In3Pt2 in P-3m1, trigonal, Hf_{In} center (11-fold site), 11.1% Hf
functional: MS0
DOS near EF (about ±0.4 eV): 0.257 states/eV per atom

CaNb6Sn6 in P6/mmm, hexagonal, Bi_{Sn} center (site 2 of 3), 1 in 18
functional: rev-vdW-DF2
DOS near EF (about ±0.4 eV): 0.516 states/eV per atom

SnTa2V3 in P6_3/mmc, hexagonal
functional: PBEsol
DOS near EF (about ±0.4 eV): 1.095 states/eV per atom

HfSe6VZr in R3, rhombohedral
functional: r2SCAN+rVV10
remark: doubtful: the cells may be in different spin or electronic states, so their differences needn't come from the stated change
DOS near EF (about ±0.4 eV): 0.379 states/eV per atom
spin polarisation in the vicinity of the Fermi level: 70.09 %
largest atomic spin magnetic moment: 1.462 Bohr magnetons

B2Rh5Sc2Zn in P4/mbm, tetragonal, Se_{B} center, 1 in 8
functional: r2SCAN+SOC
DOS near EF (about ±0.4 eV): 0.332 states/eV per atom

Mg3Si2 in P4_32_12, tetragonal
functional: HSE12s
DOS near EF (about ±0.4 eV): 0.244 states/eV per atom

Au3Cu2Ge in P4/mmm, tetragonal, Sb_{Ge} center, 1 in 4
functional: PBEsol
remark: doubtful
DOS near EF (about ±0.4 eV): 0.341 states/eV per atom

AlCa2O4 in I4/mmm, tetragonal, Si_{Al} center, 1 in 5
functional: r²SCAN
DOS near EF (about ±0.4 eV): 0.655 states/eV per atom